Simulation summary

## orthorhombic Ba₂CdAs₂ (Cmc2₁, #36)
optB86b-vdW results
enthalpy of formation: -1.0 eV per atom

## orthorhombic Y₂NiGe₄ (Amm2, #38), without spin polarization
DFT-r2SCAN results
enthalpy of formation: -0.7 eV per atom